Computed values

Formula & Symmetry & Case & Method & Defect formation enthalpy ΔH$_{f}$ [eV] \\
\hline
CuInPI & I212121 & neutral Cu vacancy, 32-atom cell, from the pure elements & PBEsol & 0.7 \\